Calculated properties

Fe8O9(OH)6 (Pm, monoclinic) | the RPA on the spins' coupling (on r2SCAN+U's orbitals) | FM stabilisation energy in the random-phase approximation (RPA) -172 meV per magnetic atom
Mo(NH3)4O(OH)·2H2O (Cm, monoclinic) | the RPA on the spins' coupling (on r2SCAN+U's orbitals) | FM stabilisation energy in the random-phase approximation (RPA) -380 meV per magnetic atom | RPA superexchange coupling across one anion -190.1 meV
VOF (P21) | the RPA on the spins' coupling (on r2SCAN+U's orbitals) | FM stabilisation energy in the random-phase approximation (RPA) -68 meV per magnetic atom
chromium(II) oxide (P4_2/mmc, tetragonal) | the RPA on the spins' coupling (on r2SCAN+U's orbitals) | FM stabilisation energy in the random-phase approximation (RPA) -289 meV per magnetic atom
Li5Co5Fe2Al2O14 (P2/m, monoclinic) | the RPA on the spins' coupling (on r2SCAN+U's orbitals) | FM stabilisation energy in the random-phase approximation (RPA) -62 meV per magnetic atom
V2SiO4 (Pnma) | the RPA on the spins' coupling (on r2SCAN+U's orbitals) | FM stabilisation energy in the random-phase approximation (RPA) -64 meV per magnetic atom
BiMo2O7(O3) (P2_1/m, monoclinic) | RPA, on the try's structure (remark: too small to rank the orders) | FM stabilisation energy in the random-phase approximation (RPA) 0.0 meV per magnetic atom
Al3CrO6 (R-3, rhombohedral) | the RPA on the spins' coupling (on r2SCAN+U's orbitals) | FM stabilisation energy in the random-phase approximation (RPA) -89 meV per magnetic atom
Li6Mn2ON2S (R3m, rhombohedral) | the RPA on the spins' coupling (on r2SCAN+U's orbitals) | FM stabilisation energy in the random-phase approximation (RPA) -665 meV per magnetic atom
Al4Mo6O15 (R-3c, rhombohedral) | the RPA on the spins' coupling (on r2SCAN+U's orbitals) | FM stabilisation energy in the random-phase approximation (RPA) -697 meV per magnetic atom
Cs2NiFeO4 (R-3, rhombohedral) | the RPA on the spins' coupling (on r2SCAN+U's orbitals) | FM stabilisation energy in the random-phase approximation (RPA) -370 meV per magnetic atom
Na2Li2Mn2P2S (I4mm, tetragonal) | the RPA on the spins' coupling (on r2SCAN+U's orbitals) | FM stabilisation energy in the random-phase approximation (RPA) -471 meV per magnetic atom
Mn2SiTe4 (P-4m2, tetragonal) | the RPA on the spins' coupling (on r2SCAN+U's orbitals) | FM stabilisation energy in the random-phase approximation (RPA) -372 meV per magnetic atom
Fe2O(SO4)2·8H2O (P-1, triclinic) | the RPA on the spins' coupling (on r2SCAN+U's orbitals) | FM stabilisation energy in the random-phase approximation (RPA) -184 meV per magnetic atom | RPA superexchange coupling across one anion -183.6 meV
NiFeNbO4F2 (Pm) | the RPA on the spins' coupling (on r2SCAN+U's orbitals) | FM stabilisation energy in the random-phase approximation (RPA) -37 meV per magnetic atom
Co2O3 (I-4m2) | the RPA on the spins' coupling (on r2SCAN+U's orbitals) | FM stabilisation energy in the random-phase approximation (RPA) -373 meV per magnetic atom